Calculations on the first transition state in the aqueous oxidation of the Si-P bond of Si(OH)3-PH2 (a cluster model of phosphorus-doped silicon) by H2O2 (3 further explicit waters, etchant at 1 mol/L, multistep oxidation; at this point: Si-O forms and H transfer) with B3LYP-D4/C-PCM yield a Si–P(leaving group) distance of 2.282 Å, an imaginary frequency (absolute value) of 512 cm-1, a length of the partially formed Si-O bond of 1.960 Å and an angle of the bond being formed to the leaving-group bond of 86 deg.

With ωB97M-V/SMD//B3LYP-D4, we obtain for the aqueous cleavage of the Si-N bond of SiF2-NH in the ring SiF2NH(SiH2NH) (a cluster model of silicon nitride) by F⁻ (3 further explicit waters, etchant at 1 mol/L, associative path) (remark: this method missed its lab check) a relative Gibbs energy of the pre-reactive complex (25 °C, separated reactants as zero) of 27.8 kJ mol⁻¹, a free energy of the Si–F bond-forming transition state TS1 relative to the isolated reactants at 25 °C of 31.5 kJ mol⁻¹, a ΔG for forming the first intermediate, an adduct, from the separate reactants at 25 °C of -12.9 kJ mol⁻¹, a Gibbs energy ΔG of transition state 2 (transfer of hydrogen) relative to the infinitely separated reactants at 25 °C of 7.0 kJ mol⁻¹, a ΔG of the second intermediate vs. separated reactants (adduct, 25 °C) of -3.3 kJ mol⁻¹ and a G(INT3, adduct) − G(separated reactants) at 25 °C of -3.7 kJ mol⁻¹.

With HISS, we obtain for N on Si's site with added H near the interface of Si2N2O on Si(001) (3.9 Å into the Si from interface 1) (remark: one site in one model; includes a wider rearrangement of the stack; not checked against measurements) a dissociation energy for release of a free H atom, defect charge q = 0 in both initial and final states of 4.01 eV and an energy required to remove H as a free atom with EF at the bottom of the Si conduction band of 3.70 eV.

Calculations on a Zn atom (bonded to 4 O and 1 H; to 4 O without the defect; 1.69 Å from the defect) at interstitial H (charge -1; as H on metal; nearest metals Zn at 1.6 Å, Zn at 1.7 Å, Zn at 3.2 Å, Zn at 3.2 Å and Zn at 3.2 Å) in amorphous In-Zn oxide (In:Zn = 1:2) with r²SCAN (remark: such values missed their lab check; a learned potential made the glass; usually not the lowest form at this charge) yield a ⁶⁷Zn C_Q of -17.0 MHz and an EFG asymmetry parameter η of 0.79.